Calculated properties

reaction Ir(CO)(PF3)(g) → Ir(CO)(g) + PF3(g); r2SCAN-D4//ωB97X-D3(BJ) (remark: not checked against measurements); BDE(0 K): 1.95 eV
reaction MoH(CO)2(g) → MoH(CO)(g) + CO(g); r2SCAN-D4//ωB97X-D3(BJ) (remark: not checked against measurements); BDE(0 K): 2.10 eV